| Crystal | Symmetry | System | Method | Remark | Result |
|---|---|---|---|---|---|
| Pd4As (001) surface | P-421c | 11.3 Å thick film | PBEsol | - | DOS near EF (about ±0.2 eV) 0.633 states/eV per atom |
| LaPt2PdSi2 (11-20) surface | P-3m1 | 10.5 Å thick film | SG4 | - | DOS near EF (about ±0.2 eV) 0.491 states/eV per atom |
| YNbSn (100) surface | P4/nmm | 10.4 Å thick film | rev-vdW-DF2 | doubtful | DOS near EF (about ±0.2 eV) 0.929 states/eV per atom |
| Fe2Co2Ge | - | (0001) film, thickness ≈ 12 Å, indices referred to the ordered cell | HSE06 | - | DOS near EF (about ±0.2 eV) 0.393 states/eV per atom; spin polarization around the Fermi energy -41.88 %; largest local magnetic moment (spin contribution) 3.305 μ_B |
| LiDySe2 | R-3m | - | r²SCAN | - | DOS near EF (about ±0.2 eV) 0.849 states/eV per atom; mean Fermi speed 0.691 10⁵ m/s; spin polarization around the Fermi energy -93.53 %; largest local magnetic moment (spin contribution) 4.763 μ_B |
| Nb2Te3 (010) surface | P21/m | 8.9 Å thick film | r2SCAN+D3(BJ)-ATM | - | DOS near EF (about ±0.2 eV) 0.498 states/eV per atom |
| V2MoMn | Fm-3m | - | HSE06 | - | DOS near EF (about ±0.2 eV) 0.578 states/eV per atom; mean Fermi speed 5.493 10⁵ m/s |
| Nb5W2 (100) surface | I4/mmm | 4.8 Å thick film | r²SCAN | - | DOS near EF (about ±0.2 eV) 0.774 states/eV per atom |